We ran BEEF-vdW on Ca2MgCu2 in Immm, no. 71 and found that its average DOS within approximately ±0.2 eV of the Fermi level is 0.616 states/eV per atom.

When MnCu3Zn4 in P4/mmm, no. 123 (-0.75% equibiaxial strain in (100)) is calculated with DFT-PBEsol, the average DOS within approximately ±0.2 eV of the Fermi level is 0.346 states/eV per atom, the electron spin polarization in an energy window around EF is -20.76 %, the largest on-site spin moment is 2.672 μ_B, the energy difference ΔE with respect to the unstrained lattice is 0.801 meV per atom and the ⟨σ∥⟩ (tension positive) is -1.421 GPa.

We ran TASK on Ag7Cu3 in C2/m, no. 12 (pressure: 12 GPa) and found that its average DOS within approximately ±0.2 eV of the Fermi level is 0.226 states/eV per atom.

We ran DFT-HSE06 on TiPt7 in P-6m2, no. 187 and found that its average DOS within approximately ±0.2 eV of the Fermi level is 0.753 states/eV per atom.

We ran DFT (LDA) on LaB4C4 in P-6m2, no. 187 (+1.2% equibiaxial strain in (0001)) and found that its average DOS within approximately ±0.2 eV of the Fermi level is 0.424 states/eV per atom, its energy difference ΔE with respect to the unstrained lattice is 6.055 meV per atom and its ⟨σ∥⟩ (tension positive) is 6.486 GPa.

When rock salt neptunium nitride is calculated with PBEsol+SOC, the average DOS within approximately ±0.2 eV of the Fermi level is 1.909 states/eV per atom, the largest on-site spin moment is 2.223 μ_B and the max. abs. orbital moment on a single atom is 2.319 μ_B. Experimentally, it has an ordered moment of 1.4 μB (for Np).

We ran BEEF-vdW on Sn2ZrS4Te2 in P-3m1, no. 164 (-2.25% axial strain in the [11-20] direction) and found that its average DOS within approximately ±0.2 eV of the Fermi level is 0.314 states/eV per atom.

When Sc2InSe in P6_3/mmc, no. 194 is calculated with DFT-HSE06, the average DOS within approximately ±0.2 eV of the Fermi level is 0.414 states/eV per atom.

We ran DFT (LDA) on C15 ZrCo2 (+0.5% equibiaxial strain in (001)) and found that its average DOS within approximately ±0.2 eV of the Fermi level is 1.272 states/eV per atom.

When Co3Si in Cmcm is calculated with DFT-HSE06 (remark: doubtful: it relaxed to a cell whose proportions differ from the given one's by over 8%), the average DOS within approximately ±0.2 eV of the Fermi level is 0.149 states/eV per atom, the electron spin polarization in an energy window around EF is 67.09 % and the largest on-site spin moment is 1.793 μ_B.

We ran HISS on Fe3Co4Sn2 in P-3m1, no. 164 and found that its average DOS within approximately ±0.2 eV of the Fermi level is 0.215 states/eV per atom, its electron spin polarization in an energy window around EF is -19.97 % and its largest on-site spin moment is 3.417 μ_B.

When SmSnO in P4/nmm, no. 129 is calculated with SCAN+rVV10, the average DOS within approximately ±0.2 eV of the Fermi level is 0.963 states/eV per atom, the electron spin polarization in an energy window around EF is 64.12 % and the largest on-site spin moment is 5.101 μ_B.